Te (P3121): theory against experiment

Young's modulus: calculated: PBE 66.47 GPa; RPBE 28.57 GPa; PBEsol 57.58 GPa; PET-MAD-S 1.6 (machine-learned potential) 21.02 GPa; PET-OMAD-S (machine-learned potential) 62.59 GPa; LDA 62.33 GPa; PET-MAD-S 1.6+D3(BJ) (machine-learned potential) 25.37 GPa; r2SCAN 27.54 GPa | lab: 41 GPa; 43 GPa (trigonal); 41.2 GPa (291 K); 42 GPa (hexagonal)
Thermal expansion at 300 K: calculated: PET-OMAD-S (machine-learned potential) -4.101 10⁻⁶/K; r2SCAN 29.06 10⁻⁶/K; PBEsol 13.91 10⁻⁶/K | lab: 17 10⁻⁶/K (hexagonal, polycrystal, 295 K); 16.8 10⁻⁶/K (hexagonal); 16.7 10⁻⁶/K (trigonal, average over directions)
Band gap: calculated: mBJ 0.72 eV; r2SCAN 0.48 eV; rMGGAC 1.13 eV; GW (G0W0 from LDA) 0.60 eV; rSCAN 0.47 eV; r²SCAN-L 0.54 eV; PBE 0.30 eV; HSE06 0.85 eV; HSE06@PBE 0.69 eV; r²SCAN+D4 0.34 eV; PBEsol 0.00 eV; GW (G0W0 from r²SCAN) 1.05 eV; HSE03 0.73 eV; LDA 0.40 eV | lab: 0.33 eV (hexagonal); 0.34 eV (300 K); 0.35 eV (300 K); 0.33 eV
Debye temperature: calculated: PET-MAD-S 1.6 (machine-learned potential) 118.2 K; PBEsol 195.1 K; PET-MAD-S 1.6+D3(BJ) (machine-learned potential) 128.7 K; r2SCAN 138.3 K; RPBE 140.9 K; LDA 202.7 K; PBE 210 K; PET-OMAD-S (machine-learned potential) 206.1 K | lab: 153 K (low-temperature value)
Density: calculated: HSE06 5.801 g/cm³; rVV10 5.962 g/cm³; r2SCAN 5.859 g/cm³ | lab: 6.24 g/cm³ (hexagonal-rhombohedral, 293 K); 6.25 g/cm³ (hexagonal-rhombohedral)
Bulk modulus: calculated: PET-MAD-S 1.6+D3(BJ) (machine-learned potential) 22.24 GPa; LDA 39.92 GPa; PET-MAD-S 1.6 (machine-learned potential) 17.74 GPa; RPBE 19.5 GPa; PET-OMAD-S (machine-learned potential) 33.31 GPa; r2SCAN 16.27 GPa; PBEsol 36.56 GPa; PBE 46.73 GPa | lab: 23 GPa (measurement temperature between 1 and 300 K); 22 GPa (trigonal)